Computed values

| Crystal | Space group | Case | Method | Remark | Result |
|---|---|---|---|---|---|
| SrCaMgSbP | Cmc2₁, No. 36 | (130) slab, top layer Ca, then Mg, from the bulk band edges | HSE06 hybrid DFT | - | ionization potential 3.50 eV |
| CaHgI₄ | P2/m, No. 10 | - | r2SCAN+rVV10 | - | volume 38.2 Å³/atom |
| NiPd2Zn3 | P4/mmm | (001) surface, ending in half a plane of Zn over Pd, Zn and Ni | r2SCAN meta-GGA | - | work function 4.08 eV |
| NiPSe₃ | C2/m, No. 12 | (130) slab, top layer 2 Se, then Se, from the bulk band edges | HSE06 hybrid DFT | - | electron affinity 3.80 eV |
| monoclinic GeP | C2/m, No. 12 | substitutional silicon impurity at the phosphorus site, Wyckoff position 4i (0.34, 0, 0.32), at the chemical potential limit that most favours the defect | r2SCAN+rVV10 with HSE06 band edges | - | formation energy with Fermi level at valence band top (charge 0) 1.55 eV; formation energy with Fermi level at valence band top (charge -1) 1.58 eV |
| GaTi₃N₂ | P6₃/mmc, No. 194 | - | r2SCAN meta-GGA | - | nearest neighbours (Ti–N) 2.06 Å; nearest neighbours (Ga–Ti) 2.77 Å |
| Ba₄MgSi₂N₆ | Fddd, No. 70 | (010) slab, top layer N, then Ba₄MgSi₂N₄, from the bulk band edges | r2SCAN meta-GGA | - | electron affinity 0.84 eV |
| ordered Mg₀.₁₂₅Cd₀.₈₇₅Te | F-43m, No. 216 | native tellurium interstitial, at the defect's most favorable μ limit | r2SCAN+rVV10 with HSE06 band edges | - | formation energy with Fermi level in mid gap 1.89 eV |
| BaAu₂P₄ | Fddd, No. 70 | substitutional carbon impurity at the phosphorus site, at the defect's most favorable μ limit | r2SCAN with HSE06 band edges | - | formation energy with Fermi level at valence band top (charge +1) 1.91 eV; formation energy with Fermi level at valence band top (charge 0) 2.08 eV; formation energy with Fermi level at valence band top (charge -1) 2.66 eV |
| Dy₄B₄O₁₁F₂ | C2/c, No. 15 | (20-1) slab, top layer BO (out of BOF), then F (out of BOF), O, O, O, B, DyO, Dy₂O, DyO, B, O, O, O, BOF, BOF and O, from the bulk band edges | r2SCAN meta-GGA | 4f levels left out | ionization potential 7.12 eV |
| CuScS2 | P3m1 | interstitial Cu, in the growth that favours it most | r2SCAN with HSE06 band edges | - | formation energy with Fermi level at valence band top (charge +1) -0.38 eV; formation energy with Fermi level at valence band top (charge 0) 1.48 eV |
| Y3ScO6 | Ia-3 | - | r2SCAN meta-GGA | - | calculated least direct gap 4.33 eV |
| Na2UO2(BO3) | Cmcm | (110) surface, ending in O over U | r2SCAN+U | - | moment within spheres of topmost atoms (U) 0.76 μB |
| BaNb₄O₆ | P4/mmm, No. 123 | oxygen vacancy hopping, path: the easiest | r2SCAN on a learned potential's paths | - | migration barrier 2.21 eV |
| Ga₅As₃Se₃ | Pmm2, No. 25 | selenium vacancy, 1b (0, 0.5, 0.76) | r2SCAN+rVV10 with HSE06 band edges | - | transition level above valence band (0/-1) 1.12 eV; transition level below conduction band (0/-1) 0.35 eV |
| Zn₄B₆O₁₃ | I-43m, No. 217 | oxygen vacancy, Wyckoff position 24g (0.14, 0.14, 0.42), chemical potential limit giving the lowest defect formation energy | r2SCAN with HSE06 band edges | further charges may be stable | formation energy with Fermi level at valence band top (charge +2) -4.71 eV; formation energy with Fermi level at valence band top (charge +1) -0.87 eV; formation energy with Fermi level at valence band top (charge 0) 2.56 eV |